Simulation summary

With HSEsol, we obtain for the (001) face of Na4Se4Sn [P-421c] (10.9 Å thick layer) an ionization potential (IP) of 6.3 eV.
Calculations on a neutral Li interstitial in SrTe2 [I4/mcm] (48-atom cell, Te-rich) with r2SCAN yield an E_form of -0.3 eV.